Simulation summary

With HSE06+BSE, we obtain for BaB₂SiSe₆ in P1 a refractive index at 589 nm with excitons of 2.877.
Calculations on Zn₂Hf₂SO₅ in P1 with HSE06+BSE yield a refractive index at 589 nm with excitons of 2.315.
With HSE06+BSE, we obtain for AlN (aluminum nitride) (biaxially strained by -0.75% in the (11-20) plane) a refractive index at 589 nm with excitons of 2.204. In experiments on unstrained AlN (wurtzite, P63mc), the refractive index is 2.15 (300 K, infrared).
With HSE06+BSE, we obtain for BaY2O4 in Fd-3m a refractive index at 589 nm with excitons of 2.028.
With HSE06+BSE, we obtain for TlCdFBr2 in P21/m (-1% biaxial strain in the (001) plane) a refractive index at 589 nm with excitons of 2.266.
With HSE06+BSE, we obtain for ordered Ga₀.₂Al₀.₈N in Immm a refractive index at 589 nm with excitons of 2.346.
With HSE06+BSE, we obtain for MgO (magnesium oxide) (+0.5% [111] uniaxial strain) a refractive index at 589 nm with excitons of 1.853. In the lab, unstrained MgO (fcc, Fm-3m) shows a refractive index of 1.736 (at 589 nm).
Calculations on ordered In₀.₂₅Al₀.₇₅N in Pm with HSE06+BSE yield a refractive index at 589 nm with excitons of 2.316.
Calculations on wurtzite silicon carbide (+2.4% strain along [1-100], no Poisson relaxation) with G0W0+BSE yield a refractive index at 589 nm with excitons of 2.737. When unstrained SiC (2H, P63mc) is measured, the refractive index is 2.6686 (at 500 nm).
Calculations on ScGa2AlN4 in P3m1 (-4.5% biaxial strain in the (0001) plane) with HSE06+BSE yield a refractive index at 589 nm with excitons of 2.423.
With HSE06+BSE, we obtain for Al₃BN₄ in P-43m (at a pressure of 1.5 GPa) a refractive index at 589 nm with excitons of 2.218.
With HSE06+BSE, we obtain for ordered Sn₀.₅Si₀.₅O₂ in Cmmm a refractive index at 589 nm with excitons of 1.957.
With HSE06+BSE, we obtain for ZnGeTeO₆ in P312 a refractive index at 589 nm with excitons of 2.009.
Calculations on YScIn₂N₄ in P2/m with HSE06+BSE yield a refractive index at 589 nm with excitons of 3.039.
Calculations on CdSiN₂ in I-42d with HSE06+BSE yield a refractive index at 589 nm with excitons of 2.435.
With HSE06+BSE, we obtain for C in Fd-3m (-1.2% uniaxial strain along [111]) a refractive index at 589 nm with excitons of 2.499. Experiment gives unstrained C (diamond, Fd-3m) a refractive index of 2.419 (visible).